Computed values

Pd6PtAu5 (Cmmm) | DFT-r2SCAN | interband ε2 (0.5 eV) 75 | interband ε2 (0.75 eV) 49 | interband ε2 (1 eV) 37 | interband ε2 (1.25 eV) 29 | interband ε2 (1.5 eV) 24 | interband ε2 (2 eV) 16
In6Ga2Sn (C2/m) | DFT-r2SCAN | interband ε2 (3 eV) 5.4 | interband ε2 (5 eV) 1.2
Eu3GaP3 (Cmce) | r2SCAN+rVV10 | interband ε2 (3 eV) 7.5 | interband ε2 (5 eV) 10
Ag9Au2Sb (P4/mmm) | DFT-r2SCAN | interband ε2 (3 eV) 7.0 | interband ε2 (5 eV) 3.8
AuP4Sn5 (I4/mmm) | DFT-r2SCAN | interband ε2 (0.5 eV) 58 | interband ε2 (0.75 eV) 40 | interband ε2 (1 eV) 48 | interband ε2 (1.25 eV) 50 | interband ε2 (1.5 eV) 39 | interband ε2 (2 eV) 30
LaIn2Al (P4/mmm) | DFT-r2SCAN | interband ε2 (3 eV) 6.8 | interband ε2 (5 eV) 9.6
Ba2Mg2Al15 (R-3m) | DFT-r2SCAN | interband ε2 (3 eV) 13 | interband ε2 (5 eV) 3.0
Al4La6Pt13 (Im-3m) | DFT-r2SCAN | interband ε2 (0.5 eV) 40 | interband ε2 (0.75 eV) 42 | interband ε2 (1 eV) 56 | interband ε2 (1.25 eV) 49 | interband ε2 (1.5 eV) 33 | interband ε2 (2 eV) 18
La2PdPt3Zn4 (P-4m2) | DFT-r2SCAN | interband ε2 (3 eV) 10 | interband ε2 (5 eV) 5.5
BiOPSc3 (P2_1/m) | DFT-r2SCAN | interband ε2 (3 eV) 10 | interband ε2 (5 eV) 7.2
Ba2Mg4SnGe3 (P-4m2) | DFT-r2SCAN | interband ε2 (0.5 eV) 23 | interband ε2 (0.75 eV) 7.9 | interband ε2 (1 eV) 4.7 | interband ε2 (1.25 eV) 5.1 | interband ε2 (1.5 eV) 6.9 | interband ε2 (2 eV) 12
TeZr3 (P2_1/m) | DFT-r2SCAN | interband ε2 (0.5 eV) 62 | interband ε2 (0.75 eV) 48 | interband ε2 (1 eV) 34 | interband ε2 (1.25 eV) 28 | interband ε2 (1.5 eV) 24 | interband ε2 (2 eV) 21
CoNi2Zn (Pmmm) | DFT-r2SCAN | interband ε2 (3 eV) 11 | interband ε2 (5 eV) 7.2
Ba2Mg4InGe3 (P-4m2) | DFT-r2SCAN | interband ε2 (0.5 eV) 13 | interband ε2 (0.75 eV) 12 | interband ε2 (1 eV) 13 | interband ε2 (1.25 eV) 11 | interband ε2 (1.5 eV) 9.7 | interband ε2 (2 eV) 12
strontium iron arsenide (I4/mmm) | DFT-r2SCAN | interband ε2 (3 eV) 9.3 | interband ε2 (5 eV) 9.5
Br5C2La4 (Immm) | r2SCAN+rVV10 | interband ε2 (3 eV) 3.3 | interband ε2 (5 eV) 2.6